First-principles data

Task: estimate the PBEsol on r²SCAN geometries result for an Ir substitutional on Nb in niobium trialuminide (NbAl₃) (space group No. 139) (remark: not checked against measurements).
Answer: Ir impurity formation energy, referenced to bulk Ir and bulk Nb 0.54 eV